BaCaAu (space group Pbca, no. 61)
functional: r2SCAN meta-GGA
electrons per atom (filled shells, Ba 5p): 6.0
band centre from the Fermi level (filled shells, Ba 5p): -14.47 eV
electrons per atom (filled shells, Au 5d): 9.9
band centre from the Fermi level (filled shells, Au 5d): -4.79 eV

(NH4)2PdCl6 (space group P21/c)
functional: r2SCAN+rVV10
electrons per atom (filled shells, N 2p): 4.2
band centre from the valence band top (filled shells, N 2p): -7.28 eV
electrons per atom (filled shells, H 1s): 0.5
band centre from the valence band top (filled shells, H 1s): -7.28 eV
electrons per atom (filled shells, Pd 4d): 8.2
band centre from the valence band top (filled shells, Pd 4d): -3.46 eV

Cs3TlIn2I6 (space group C2/m, no. 12)
functional: r2SCAN+rVV10
electrons per atom (filled shells, Cs 5p): 6.0
band centre from the valence band top (filled shells, Cs 5p): -7.99 eV
electrons per atom (filled shells, Tl 6s): 2.0
band centre from the valence band top (filled shells, Tl 6s): -4.19 eV
electrons per atom (filled shells, Tl 6p): 0.9
electrons per atom (filled shells, In 5s): 2.0

Ca3Rh6As5 (space group Pmmn, no. 59)
functional: r2SCAN meta-GGA
electrons per atom (filled shells, Rh 4d): 8.4
band centre from the Fermi level (filled shells, Rh 4d): -2.96 eV
electrons per atom (filled shells, As 4s): 1.6
band centre from the Fermi level (filled shells, As 4s): -12.12 eV
electrons per atom (filled shells, As 4p): 3.7
band centre from the Fermi level (filled shells, As 4p): -4.41 eV

Gd6Zn23 (space group Fm-3m, no. 225)
functional: r2SCAN meta-GGA
electrons per atom (filled shells, Gd 5d): 2.9
band centre from the Fermi level (filled shells, Gd 5d): -1.98 eV
electrons per atom (filled shells, Gd 4f): 7.0
band centre from the Fermi level (filled shells, Gd 4f): -5.39 eV
electrons per atom (filled shells, Zn 3d): 10
band centre from the Fermi level (filled shells, Zn 3d): -7.60 eV

Ca4Ir8P7 (space group P21/m, no. 11)
functional: r2SCAN meta-GGA
electrons per atom (filled shells, Ir 5d): 8.0
band centre from the Fermi level (filled shells, Ir 5d): -3.60 eV
electrons per atom (filled shells, P 3p): 3.7
band centre from the Fermi level (filled shells, P 3p): -5.21 eV

PtSeCl (space group P42/mmc, no. 131)
functional: r2SCAN meta-GGA
electrons per atom (filled shells, Pt 5d): 8.5
band centre from the Fermi level (filled shells, Pt 5d): -4.07 eV
electrons per atom (filled shells, Se 4p): 4.1
band centre from the Fermi level (filled shells, Se 4p): -4.67 eV
electrons per atom (filled shells, Cl 3p): 5.4
band centre from the Fermi level (filled shells, Cl 3p): -4.53 eV

La2RuAl3 (space group R-3m, no. 166)
functional: r2SCAN meta-GGA
electrons per atom (filled shells, Al 3p): 2.0
band centre from the Fermi level (filled shells, Al 3p): -2.59 eV